We ran r2SCAN+rVV10 on C12H18N4Se2 in No. 15 and found that its mean Bader basin volume (C) is 9.0 Å³, its mean Bader basin volume (H) is 6.1 Å³, its mean Bader basin volume (N) is 10.5 Å³ and its mean Bader basin volume (Se) is 37.2 Å³.

When Ba3Al3As5 in R-3c is calculated with r2SCAN+rVV10, the mean Bader basin volume (Ba) is 29.2 Å³, the mean Bader basin volume (Al) is 7.6 Å³ and the mean Bader basin volume (As) is 41.5 Å³.